DFT results

r2SCAN+D3(BJ) predicts that 3R-NbS$_2$ (+3% [11$\bar{2}$0] uniaxial strain, lateral dimensions fixed) has a mean NN distance of 2.474 Å, a shortest bond length from S to its first coordination sphere of 2.472 Å and a distance from sulfur to the furthest atom in its first coordination sphere of 2.491 Å.
DFT-r2SCAN gives Ca2Cu6P5 in I4/mmm (-2.4% biaxial strain in the (001) plane, other dimensions held) a mean NN distance of 2.395 Å, a shortest bond length from P to its first coordination sphere of 2.219 Å and a distance from phosphorus to the furthest atom in its first coordination sphere of 2.351 Å.
DFT-r2SCAN gives Cu$_3$Ge in Pm$\bar{3}$m (applied [001]–[110] shear of +1.5%) a mean NN distance of 2.584 Å, a shortest bond length from Ge to its first coordination sphere of 2.584 Å and a distance from germanium to the furthest atom in its first coordination sphere of 2.612 Å.
DFT-r2SCAN predicts that SnTe in P63/mmc (on the lattice of PbTe) has a mean NN distance of 3.288 Å and an average Sn-site bond length (6 nearest neighbors) of 3.288 Å.
DFT-r2SCAN predicts that Lu2SSe2 in Immm (+2% uniaxial strain along [001], other dimensions held) has a mean NN distance of 2.748 Å, a shortest bond length from Lu to its first coordination sphere of 2.720 Å and a distance from lutetium to the furthest atom in its first coordination sphere of 2.802 Å.
DFT-PBEsol predicts that RhCo$_2$Ni in Pmm2 (+1.5% (001) biaxial strain, out-of-plane dimension fixed) has a mean NN distance of 2.499 Å, a shortest bond length from Co to its first coordination sphere of 2.473 Å and a distance from cobalt to the furthest atom in its first coordination sphere of 2.621 Å.
DFT-HSE06 predicts that Mg$_2$HfZrN$_4$ in P2/m (+2% (001) biaxial strain, out-of-plane dimension fixed) has a mean NN distance of 2.245 Å, a shortest bond length from Zr to its first coordination sphere of 2.226 Å and a distance from zirconium to the furthest atom in its first coordination sphere of 2.230 Å.
DFT-r2SCAN predicts that Ca3CdNb2O9 in P-3m1 (on the lattice of Ca3FeNb2O9) has a mean NN distance of 2.046 Å and an average Cd-site bond length (6 nearest neighbors) of 2.083 Å.
DFT-r2SCAN predicts that AlTi2NbN4 in R3m (on the lattice of CrTi2NbN4) has a mean NN distance of 2.097 Å and an average Al-site bond length (6 nearest neighbors) of 2.061 Å.
DFT-r2SCAN gives MoRu$_6$Co$_3$ in P3m1 (+3% (10$\bar{1}$0) biaxial strain, out-of-plane dimension fixed) a mean NN distance of 2.609 Å, a shortest bond length from Ru to its first coordination sphere of 2.617 Å and a distance from ruthenium to the furthest atom in its first coordination sphere of 2.766 Å.
HSE06+D3 gives Ti3Br2Cl4 in P3m1 (on the lattice of Zr3Br2Cl4) a mean NN distance of 2.529 Å and an average Ti-site bond length (6 nearest neighbors) of 2.529 Å.
DFT-PBEsol gives VAu$_5$As in P4/mmm (constrained to the VPd$_5$As lattice) a mean NN distance of 2.573 Å and a mean radius of the first coordination shell around the gold site of 2.733 Å.
DFT-r2SCAN predicts that Cu$_2$B$_2$S$_3$Se in Pc (+3% [100] uniaxial strain, lateral dimensions fixed) has a mean NN distance of 2.053 Å, a shortest bond length from S to its first coordination sphere of 1.948 Å and a distance from sulfur to the furthest atom in its first coordination sphere of 1.997 Å.
DFT-PBEsol gives V$_2$FeCo in P4/mmm (constrained to the Ti$_2$FeCo lattice) a mean NN distance of 2.525 Å and an average V-site bond length (8 nearest neighbors) of 2.533 Å.
DFT-HSE06 gives Ba$_2$ZnBi$_2$ in Ibam (+2.4% [010] uniaxial strain, lateral dimensions fixed) a mean NN distance of 3.099 Å, a shortest bond length from Ba to its first coordination sphere of 3.433 Å and a distance from barium to the furthest atom in its first coordination sphere of 3.747 Å.
DFT-r2SCAN gives Nb2Mo2AgCu3 in P4mm (+1.6% biaxial strain in the (001) plane, other dimensions held) a mean NN distance of 2.673 Å, a shortest bond length from Mo to its first coordination sphere of 2.633 Å and a distance from molybdenum to the furthest atom in its first coordination sphere of 3.323 Å.